PBEsol + harmonic transition-state theory on rescaled r2SCAN geometries and vibrations predicts that S migration by the interstitial mechanism in RuSi (Pm-3m) (under 1 bar of S2, as if the solution stayed dilute and no compound formed) (remark: not checked against measurements; the small cell strains the interstitial, raising its energy; the small cell strains the saddle, raising its energy) has a log10 permeability in atoms/(m·s) at 100 °C of -71.5, a log10 permeability in atoms/(m·s) at 400 °C of -31.9 and a log10 permeability in atoms/(m·s) at 800 °C of -13.4.

RPBE + harmonic transition-state theory on rescaled r2SCAN geometries and vibrations gives F hopping between interstitial positions in TiN (Fm-3m, cubic) (under 1 bar of F2, as if the solution stayed dilute and no compound formed) (remark: not checked against measurements) a log10 permeability in atoms/(m·s) at 100 °C of -32.6, a log10 permeability in atoms/(m·s) at 400 °C of -9.9 and a log10 permeability in atoms/(m·s) at 800 °C of 0.6.

r2SCAN + harmonic transition-state theory gives O hopping between interstitial positions in AlMo3 (Pm-3n, cubic) (under 1 bar each of H2O and H2, as if the solution stayed dilute and no compound formed) (remark: not checked against measurements) a log10 permeability in atoms/(m·s) at 100 °C of -16.3, a log10 permeability in atoms/(m·s) at 400 °C of 0.2 and a log10 permeability in atoms/(m·s) at 800 °C of 8.0.

RPBE + harmonic transition-state theory on rescaled r2SCAN geometries and vibrations gives He migration by the interstitial mechanism in TiSi2 (Fddd) (with a the shortest axis and c the longest, in the fastest direction, along [001], under 1 bar of He, as if the solution stayed dilute and no compound formed) (remark: not checked against measurements) a log10 permeability in atoms/(m·s) at 100 °C of -41.7, a log10 permeability in atoms/(m·s) at 400 °C of -15.8 and a log10 permeability in atoms/(m·s) at 800 °C of -3.7.

r2SCAN+rVV10 + harmonic transition-state theory on rescaled r2SCAN geometries and vibrations gives O hopping between interstitial positions in Ti2N (P4_2/mnm, tetragonal) (in the fastest direction, along [001], under 1 bar each of H2O and H2, as if the solution stayed dilute and no compound formed) (remark: not checked against measurements; one saddle of the network is mostly a move of host atoms, with an assumed prefactor; beyond the dilute limit, so only a formal value) a log10 permeability in atoms/(m·s) at 100 °C of 42.0, a log10 permeability in atoms/(m·s) at 400 °C of 32.2 and a log10 permeability in atoms/(m·s) at 800 °C of 27.8.

r2SCAN+rVV10 + harmonic transition-state theory on rescaled r2SCAN geometries and vibrations gives Cl hopping between interstitial positions in AlRu (Pm-3m, cubic) (under 1 bar of Cl2, as if the solution stayed dilute and no compound formed) (remark: not checked against measurements; the small cell strains the saddle, raising its energy) a log10 permeability in atoms/(m·s) at 100 °C of -63.3, a log10 permeability in atoms/(m·s) at 400 °C of -27.2 and a log10 permeability in atoms/(m·s) at 800 °C of -10.4.

PBEsol + harmonic transition-state theory on rescaled r2SCAN geometries and vibrations predicts that C hopping between interstitial positions in Al3Ti (I4/mmm, tetragonal) (in the fastest direction, nearly isotropic, under 1 bar each of CH4 and H2, as if the solution stayed dilute and no compound formed) (remark: not checked against measurements; beyond the dilute limit, so only a formal value) has a log10 permeability in atoms/(m·s) at 800 °C of 12.3.

RPBE + harmonic transition-state theory on rescaled r2SCAN geometries and vibrations predicts that H hopping between interstitial positions in W2C (P-31m, trigonal) (no tunneling, in the fastest direction, within the (001) plane, under 1 bar of H2, as if the solution stayed dilute and no compound formed) (remark: not checked against measurements; reaching this path from the most stable site may cost more) has a log10 permeability in atoms/(m·s) at 100 °C of 3.7, a log10 permeability in atoms/(m·s) at 400 °C of 10.4 and a log10 permeability in atoms/(m·s) at 800 °C of 13.6.

PBEsol + harmonic transition-state theory on rescaled r2SCAN geometries and vibrations gives O hopping between interstitial positions in Ir (Fm-3m, cubic) (under 1 bar each of H2O and H2, as if the solution stayed dilute and no compound formed) (remark: the same calculation in r2SCAN missed its lab check on diffusivities) a log10 permeability in atoms/(m·s) at 100 °C of -76.9, a log10 permeability in atoms/(m·s) at 400 °C of -33.5 and a log10 permeability in atoms/(m·s) at 800 °C of -13.2.

PBEsol + harmonic transition-state theory on rescaled RPBE geometries and vibrations predicts that N hopping between interstitial positions in Ni (Fm-3m, cubic) (ferromagnetic, under 1 bar of N2, as if the solution stayed dilute and no compound formed) (remark: the same calculation in RPBE missed its lab check on diffusivities) has a log10 permeability in atoms/(m·s) at 100 °C of -7.0, a log10 permeability in atoms/(m·s) at 400 °C of 4.2 and a log10 permeability in atoms/(m·s) at 800 °C of 9.5.

r2SCAN + harmonic transition-state theory gives O hopping between interstitial positions in WC (P-6m2, hexagonal) (in the fastest direction, along [001], under 1 bar each of H2O and H2, as if the solution stayed dilute and no compound formed) (remark: not checked against measurements; a lower path may have been missed) a log10 permeability in atoms/(m·s) at 100 °C of -77.0, a log10 permeability in atoms/(m·s) at 400 °C of -33.4 and a log10 permeability in atoms/(m·s) at 800 °C of -13.1.

RPBE + harmonic transition-state theory on rescaled r2SCAN geometries and vibrations gives Cl migration by the interstitial mechanism in CuAl2 (I4/mcm) (in the fastest direction, along [001], under 1 bar each of HCl and H2, as if the solution stayed dilute and no compound formed) (remark: not checked against measurements) a log10 permeability in atoms/(m·s) at 100 °C of -24.3, a log10 permeability in atoms/(m·s) at 400 °C of -5.8 and a log10 permeability in atoms/(m·s) at 800 °C of 2.8.

r2SCAN + harmonic transition-state theory gives B hopping between interstitial positions in AlRh (Pm-3m, cubic) (under 1 bar each of B2H6 and H2, as if the solution stayed dilute and no compound formed) (remark: not checked against measurements) a log10 permeability in atoms/(m·s) at 100 °C of -35.5, a log10 permeability in atoms/(m·s) at 400 °C of -7.3 and a log10 permeability in atoms/(m·s) at 800 °C of 5.9.

r2SCAN + harmonic transition-state theory gives F hopping between interstitial positions in W (Pm-3n, cubic) (under 1 bar each of HF and H2, as if the solution stayed dilute and no compound formed) (remark: not checked against measurements) a log10 permeability in atoms/(m·s) at 100 °C of -55.5, a log10 permeability in atoms/(m·s) at 400 °C of -23.1 and a log10 permeability in atoms/(m·s) at 800 °C of -8.0.

r2SCAN + harmonic transition-state theory gives O hopping between interstitial positions in AlIr (Pm-3m, cubic) (under 1 bar each of H2O and H2, as if the solution stayed dilute and no compound formed) (remark: not checked against measurements; the real crystal is probably full of vacancies, unlike this ideal one) a log10 permeability in atoms/(m·s) at 100 °C of -28.4, a log10 permeability in atoms/(m·s) at 400 °C of -6.7 and a log10 permeability in atoms/(m·s) at 800 °C of 3.5.

r2SCAN+rVV10 + harmonic transition-state theory on rescaled r2SCAN geometries and vibrations gives O migration by the interstitial mechanism in Ag (Fm-3m) (under 1 bar each of H2O and H2, as if the solution stayed dilute and no compound formed) (remark: the same calculation in r2SCAN missed its lab check on diffusivities) a log10 permeability in atoms/(m·s) at 100 °C of -17.7, a log10 permeability in atoms/(m·s) at 400 °C of -0.6 and a log10 permeability in atoms/(m·s) at 800 °C of 7.5.

RPBE + harmonic transition-state theory predicts that O hopping between interstitial positions in Co (Fm-3m, cubic) (ferromagnetic, under 1 bar each of H2O and H2, as if the solution stayed dilute and no compound formed) (remark: this method missed its lab check on diffusivities) has a log10 permeability in atoms/(m·s) at 100 °C of -23.4, a log10 permeability in atoms/(m·s) at 400 °C of -3.8 and a log10 permeability in atoms/(m·s) at 800 °C of 5.4.

RPBE + harmonic transition-state theory on rescaled r2SCAN geometries and vibrations predicts that F hopping between interstitial positions in CoSi (P2_13, cubic) (under 1 bar each of HF and H2, as if the solution stayed dilute and no compound formed) (remark: not checked against measurements) has a log10 permeability in atoms/(m·s) at 100 °C of -64.7, a log10 permeability in atoms/(m·s) at 400 °C of -27.8 and a log10 permeability in atoms/(m·s) at 800 °C of -10.6.

PBEsol + harmonic transition-state theory on rescaled r2SCAN geometries and vibrations predicts that S hopping between interstitial positions in Cu (Fm-3m, cubic) (under 1 bar each of H2S and H2, as if the solution stayed dilute and no compound formed) (remark: not checked against measurements; the small cell strains the saddle, raising its energy) has a log10 permeability in atoms/(m·s) at 100 °C of -26.5, a log10 permeability in atoms/(m·s) at 400 °C of -5.6 and a log10 permeability in atoms/(m·s) at 800 °C of 4.2.